Within LAK on r2SCAN geometries, a Ga atom (bonded to 4 O at 1.83 to 1.89 Å) (the lower in coupling of 2 such) in non-crystalline InGaZnO4 formed by cooling at 270 kelvin per picosecond (defect-free, melt-quenched sample 4) (remark: such values missed their lab check; a learned potential made the glass) is found to have a ⁷¹Ga quadrupolar coupling constant C_Q of 11.1 MHz.

HCl* → Cl* + H* on C-precovered Mo(110) (5.3 C/nm²) (cell cross-section 1.12 nm^2) was studied in rev-vdW-DF2 (remark: this method missed its lab check on clean surfaces' barriers; the surface itself rearranges; the layer rearranges into a lower form than its reference; the layer has a lower arrangement that the search missed; the saddle is mainly another motion than the bond's breaking), where its E_a of the reverse step, with the products adsorbed apart as the reference equals 2.59 eV.

The γ-line for a rigid shift of 1/2[1-10] on the (111) plane of elemental silicon (space group Fd-3m, No. 227) (cut between bilayers, i.e. shuffle set) was studied in LDA on r2SCAN geometries (remark: not checked against measurements), where its γ_us (normal relaxation only) equals 1512 mJ/m².

a two-Si-backed N dangling-bond trap near the Si3N4-on-Si(001) interface (1.6 Å into the amorphous Si3N4 from interface 2, total charge +1, reaction: N-H → bare N + H in a nearby bond) was studied in r2SCAN + transition-state theory with a kT/h prefactor (remark: one path at one site in one model; the atom ends bonded to another, not bare; a carrier stays in the bands, so the reacting atoms have another charge; not checked against measurements), where its log10(k_rev/s⁻¹) with zero-point energy correction at 125 °C equals 1.0 and its log10(k_rev/s⁻¹) with zero-point energy correction at 400 °C equals 6.1.

Cl⁻ formation from gaseous RhCl4 by electron-induced ion-pair dissociation, leaving RhCl3⁺ was studied in PBE0-D3(BJ)//ωB97X-D3(BJ) (remark: not checked against measurements; a ground state's spin is unsure), where its thermochemical threshold at 0 K equals 8.34 eV.

Within rev-vdW-DF2//r2SCAN+rVV10, the reaction RuO4 → RuO3* + O* at a full inhibitor layer of isopropanol (bound by iPrOH → C3H7O* + ½ H2; 3.8 per nm²), less one molecule per cell, on Ru (0001), bare (simulation cell cross-section 1.57 nm²) (remark: not checked against measurements; an unconfirmed saddle) is found to have a ΔE‡ relative to the separated reactants of -4.78 eV and a ΔE‡ shift of the TS level by the inhibitor (inhibited − uninhibited, best site on each) of -0.24 eV.

Within r2SCAN with spin–orbit coupling + Boltzmann transport with a constant mean free path, intermetallic La3Tl5 (space group Cmcm, No. 63) (r²SCAN meta-GGA geometry, axes labelled c, a, b from longest to shortest) (remark: the same calculation in r2SCAN missed its lab check) is found to have an ordinary Hall effect (OHE) coefficient in a weak a-axis magnetic field at 295 K (negative for electrons) of -9.27 ×10⁻¹⁰ m³/C, a 295 K ordinary Hall coeff. (low field, B along b, − for electrons, + for holes) of -9.96 ×10⁻¹⁰ m³/C, an ordinary weak-field Hall coefficient at 295 K with the field along the c axis (negative for electron-like carriers) of 2.71 ×10⁻¹⁰ m³/C and an ordinary ⟨R_H⟩ (295 K, B → 0, orientation average) of -5.51 ×10⁻¹⁰ m³/C.

AlH(CH3)2_ad → AlH(CH3)_ad + CH3_ad on Ru-precovered RuAl(100) (Al-term., 22.3 Ru_ad/nm²) (cell cross-section 1.07 nm^2) was studied in optB88-vdW//rev-vdW-DF2 (remark: the same calculation in rev-vdW-DF2 missed its lab check on clean surfaces' barriers; a bond is so stretched that an adsorbate may be little more than its pieces; the program warned about an electronic state; an adsorbed state may be short-lived; it may split as it lands; the barrier may be far too high, as the path may not begin at the reactant's lowest pose; the layer is metastable; further bonds break past the saddle), where its forward activation barrier from the adsorbed reactant equals 0.35 eV.

Within r2SCAN, regular O atom near the a-Al2O3/a-InGaZnO4 interface (2.4 Å into the amorphous InGaZnO4 from interface 1, total charge +1, reaction: O-H → H on another O, sought towards the channel's middle) (remark: one path at one site in one model; may include a change elsewhere in the stack; an end point may not be fully relaxed; the products have a lower arrangement; only H's modes are counted, with one too many at the saddle; not checked against measurements) is found to have a zero-point vibrational energy (ZPVE) correction to the forward barrier height, with H of -0.004 eV, a ZPE correction to the forward barrier (D) of -0.003 eV, a zero-point shift of the backward barrier, protium of 0.013 eV, a ZPE(transition state) − ZPE(final state) for deuterium of 0.009 eV, a ZPE correction to the reaction energy (H) of -0.017 eV and a change in reaction energy due to zero-point energy, deuterated of -0.012 eV.

The reaction Ti-O + H2O → Ti-OH + H-O of one molecule with one Ti-O bond in SrTiO3 with an amorphous structure (lowest value found among bonds of this type) was studied in r2SCAN+rVV10 (remark: barely checked against measurements; a learned potential made the glass; probably about 0.2 eV too low, to judge by coupled cluster on molecules; the search is unsure in glasses with a metal; the molecule may have easier ways to react; the attacked bond doesn't fully break; a higher saddle may lie on the way), where its relative TS energy ΔE_TS (w.r.t. the gas-phase reactant and guest-free glass) equals -0.64 eV.

Within optB88-vdW//rev-vdW-DF2, the CH2OH–NiSi(010) adsorption system (nickel/silicon surface termination, Miller indices in the b < a < c setting) (remark: the same calculation in rev-vdW-DF2 missed its lab check) is found to have a formation energy relative to CH4(g), H2O(g) and H2(g) of 0.32 eV.

An In atom (bonded to 5 O at 2.05 to 2.26 Å) in amorphous oxide with a metal composition of In:Ga:Zn = 1:2:1 (defect-free, melt-quenched sample 2) was studied in HSE06 on r2SCAN geometries (remark: such values missed their lab check, which had only other elements; a learned potential made the glass), where its ¹¹⁵In quadrupole coupling C_Q (eQV_zz/h) equals -282 MHz.

Ir_6 on α-cristobalite SiO2(101) with 4.9 F/nm² was studied in r2SCAN+rVV10 (remark: this method missed its lab check; reactions weren't searched for, so a lower one may exist), where its energy of the surface-bond-breaking configuration relative to the lowest-energy intact configuration equals -0.29 eV.

the MoSSe/WSe2 heterobilayer with AbA BcB stacking (top layer Se-Mo-S from the bottom up) (anion positions in capital letters, lowest plane first, strained to remove the lattice mismatch) was studied in rev-vdW-DF2 with spin-orbit coupling (remark: not checked against measurements), where its K-point valence band edge referenced to the upper vacuum level equals -5.884 eV, its VBM weight on layer 1 from the bottom equals 100 %, its VBM weight on layer 2 from the bottom equals 0.00 %, its conduction band edge at a fraction 0.55 of the path from Γ to K with respect to the vacuum level above the slab equals -4.814 eV, its CBM weight on layer 1 from the bottom equals 60 % and its CBM weight on layer 2 from the bottom equals 40 %.

MoO2* → MoO* + O* on the Mo/Si-terminated (110) surface of tetragonal MoSi2 was studied in optB88-vdW//rev-vdW-DF2 (remark: this method puts whole depositions too far uphill), where its reaction energy with each species adsorbed separately equals 0.90 eV.

Within RPBE, In (space group I4/mmm) (body-centred tetragonal structure, in tension along [001], other stresses relaxed) (remark: in r2SCAN the structure is unstable, or nearly so, even before it's strained) is found to have a true tensile stress σ at ε = 45% of 3.56 GPa, a true tensile stress σ at ε = 47.5% of 3.54 GPa, a true tensile stress σ at ε = 50% of 3.50 GPa, a true tensile stress σ at ε = 52.5% of 3.44 GPa and a true tensile stress σ at ε = 55% of 3.38 GPa.

Within r2SCAN, the 14 non-hydroxyl O atoms (those within 4 Å of the defect) at interstitial H (charge -1; as a hydroxyl; nearest metals Ga at 2.4 Å, Ga at 2.5 Å, Ga at 2.5 Å, Ga at 2.8 Å and In at 2.9 Å) in non-crystalline In-Ga oxide of metal composition In:Ga = 1:1 (remark: not checked against measurements; a learned potential made the glass; it may ionize in a larger cell; metals trap two of the electrons, and in HSE06 such forms are almost never as stable as charge +1; includes a lasting rearrangement of the glass; without the cell's charged background, about 0.2 eV higher per unit of positive charge) is found to have a mean O 1s binding energy shift in the initial-state approximation, relative to the same atoms without the defect of -0.16 eV.

a single Ru impurity on a subsurface Ni site 3.4 Å deep in ferromagnetic Ni(100) was studied in BEEF-vdW on rescaled rev-vdW-DF2 geometries (remark: the same calculation in rev-vdW-DF2 missed its lab check on pure metals), where its energy to replace one nickel atom with ruthenium, using solid ruthenium and ferromagnetic solid nickel as reservoirs equals 0.47 eV and its segregation energy relative to the equivalent site 5.2 Å below the surface (negative if this site is favored) equals 0.03 eV.

Within rev-vdW-DF2//r2SCAN+rVV10, the removal of one surface atom as WF5(g) on F-covered W(110) at a coverage of 21.2 F atoms/nm², starting from the clean surface (0.85 nm^2 surface supercell) (remark: not checked against measurements; a rebuilt layer, which a real surface needn't reach; an upper bound) is found to have a removal energy at the easiest site found, with any ligands taken from the surface of 1.74 eV.

A nearest-neighbor V_Al–V_O pair in θ-aluminum(III) oxide (space group C2/m, No. 12) (charge +1, spin 1, on the Al site with 4 O at a mean 1.77 Å and the O site with 3 Al at a mean 1.83 Å, about C1 symmetry) was studied in PBEsol on HSE06 geometries, where its spin population summed over all Al atoms equals -0.02 electrons and its spin population summed over all O atoms equals 2.02 electrons.

Within ωB97X-D3(BJ), gaseous SiH3(Me-amd) (name: (N,N'-dimethylacetamidinato)silane) is found to have a Si Hirshfeld charge of 0.32 e, a lowest net charge from Hirshfeld population analysis on any single-atom H ligand of the central Si of -0.10 e, a highest Hirshfeld (stockholder) charge on a single-atom hydrogen ligand of the silicon center of -0.08 e and a Hirshfeld charge on the N,N'-dimethylacetamidinato ligand of -0.06 e.

B on Ga's site next to interstitial N in wurtzite GaN (space group P63mc) (charge 0, spin 1/2, about Cs symmetry, nucleus: Ga with 4 N at 1.92 to 1.94 Å, 2.97 Å from the atom with the most spin) was studied in HSE06, where its ⁶⁹Ga quadrupolar coupling constant C_Q equals 11.9 MHz, its asymmetry parameter η equals 0.11, its Voronoi atomic spin population ρ equals 0.001 electrons, its local s-channel spin population (PAW-sphere projection) equals -0.002 electrons, its spin-up minus spin-down p occupation in the atom's PAW sphere equals -0.003 electrons and its integrated d spin density inside the atomic PAW sphere equals 0.004 electrons.

Within HSE06 on r2SCAN geometries, an In atom (bonded to 6 O; 3.80 Å from the defect) at an O vacancy (charge 0; the missing O was bonded to 1 In and 2 Ga; nearest metals Ga at 1.4 Å, Ga at 2.0 Å, In at 2.1 Å, Ga at 3.4 Å and Ga at 3.4 Å) in amorphous In-Ga oxide (In:Ga = 1:2) (remark: such values missed their lab check, which had only other elements; a learned potential made the glass) is found to have a ¹¹⁵In quadrupole coupling C_Q (eQV_zz/h) of -326 MHz.

1.56 at.% Al-substituted Si (Fd-3m, impurity density 7.7×10²⁰ cm⁻³) (periodically repeated neutral dopants, lattice constants fixed at the undoped r2SCAN values, no SOC) was studied in r2SCAN (remark: not checked against measurements), where its distance of E_F below the VB edge equals 0.240 eV and its conduction band edge energy measured from the Fermi level equals 0.951 eV.